Computed values

When iodine incorporated on the tellurium sublattice in Ag₂ZnSnS₃Te (P1) (1-in-5 replacement) is calculated with WC, the calculated widest DOS gap near the Fermi level E_F is 0.289 eV and the calculated gap between the highest occupied and lowest unoccupied levels is 0.000 eV.
When phosphorus incorporated on the copper sublattice in 2H-YCuO₂ (1-in-8 replacement) is calculated with r²SCAN+rVV10, the calculated widest DOS gap near the Fermi level E_F is 0.670 eV and the calculated gap between the highest occupied and lowest unoccupied levels is 0.670 eV. Experimentally, undoped YCuO2 (phase not stated) has an optical gap of 3.5 eV.
When Ra substituting for Rb in RbTlS (R3m) (1 in 12) is calculated with HISS, the calculated widest DOS gap near the Fermi level E_F is 1.526 eV, the M_tot per cell is 1 μ_B and the maximum spin magnetic moment on a single atom is 0.092 μ_B.
We ran RS-DDH on Cl substituting for F in PdPbF6 (R-3) (1 in 24) and found that its calculated widest DOS gap near the Fermi level E_F is 3.829 eV and its calculated gap between the highest occupied and lowest unoccupied levels is 3.829 eV.
We ran HSE06 on Mg2AgInTe4 (I-42m) and found that its calculated widest DOS gap near the Fermi level E_F is 2.008 eV and its calculated gap between the highest occupied and lowest unoccupied levels is 2.008 eV.
When indium incorporated on the aluminum sublattice in BeGaAlSe₄ (I4̄) (1-in-8 replacement) is calculated with r2SCAN, the calculated widest DOS gap near the Fermi level E_F is 2.168 eV and the calculated gap between the highest occupied and lowest unoccupied levels is 2.168 eV.
When rhodium incorporated on the zinc sublattice in zinc-blende ZnS (F4̄3m) (doped with 6.25% rhodium) is calculated with r2SCAN, the calculated widest DOS gap near the Fermi level E_F is 1.147 eV and the calculated gap between the highest occupied and lowest unoccupied levels is 1.147 eV. In the lab, ZnS (sphalerite, F-43m) shows a band gap of 3.8 eV (p-type).
When manganese incorporated on the indium sublattice in wurtzite InN (doped with 4.17% manganese) is calculated with HSEsol (remark: doubtful), the calculated widest DOS gap near the Fermi level E_F is 0.488 eV. Experiment gives undoped InN (P63mc) a band gap of 0.7 eV (300 K, direct).
We ran SCAN0 on the neutral manganese vacancy in Ba₃Mn₂WO₉ (P3̄m1) (cell size N_atoms = 30) (remark: doubtful) and found that its calculated widest DOS gap near the Fermi level E_F is 1.798 eV and its calculated gap between the highest occupied and lowest unoccupied levels is 1.798 eV.
We ran HSE06 on glaserite-type K₃ScV₂O₈ and found that its calculated widest DOS gap near the Fermi level E_F is 4.820 eV and its calculated gap between the highest occupied and lowest unoccupied levels is 4.820 eV.
When bismuth incorporated on the niobium sublattice (site 2 of 2) in Nb₂GeO₆ (Cc) (1-in-8 replacement) is calculated with r2SCAN, the calculated widest DOS gap near the Fermi level E_F is 2.271 eV and the calculated gap between the highest occupied and lowest unoccupied levels is 2.271 eV.
We ran r²SCANh on the neutral oxygen vacancy (site 2 of 2) in Sr₂CdO₃ (Immm) (cell size N_atoms = 30) and found that its calculated widest DOS gap near the Fermi level E_F is 2.122 eV and its calculated gap between the highest occupied and lowest unoccupied levels is 2.122 eV.